{"compound": "1T-hafnium(IV) selenide", "space_group": "P-3m1", "system": "Pt-on-Hf substitution, 1/9 substitution", "method": "sX-LDA", "computed widest gap in the density of states around E_F [eV]": 0.799, "computed energy gap between occupied and unoccupied states [eV]": 0.799, "experimental value": "HfSe2 (P-3m1): band gap = 1.13 eV (n-type)"}
{"compound": "monoclinic titanium trisulphide (TiS₃)", "space_group": "P2₁/m", "method": "DD-r2SCANH", "computed widest gap in the density of states around E_F [eV]": 1.086, "computed energy gap between occupied and unoccupied states [eV]": 1.086, "experimental value": "band gap = 1.3 eV"}